Calculated properties

- adsorbed F<sub>2</sub> on clean RuAl(110), coverage 1.00 per nm², reacted: split into 2 × F (on Al and Ru), 1 F-F bond opened: vdW-DF2 shortest bond from adsorbate F to surface Al 1.77 Å